Q: What does DD-PBE0 on HSE06 geometries give for Ga on Zr's site next to Ga on Zr's site in monoclinic ZrO2 [P21/c] (charge -1, spin 1/2, about C1 symmetry, nucleus: Zr with 7 O at 2.03 to 2.29 Å, 2.2 Å from the atom with the most spin) (remark: this charge is never the stable one)?
A: The quadrupole coupling eQVzz/h of ⁹¹Zr is 31.5 MHz and the net spin on the atom (in its Voronoi cell) is -0.007 electrons.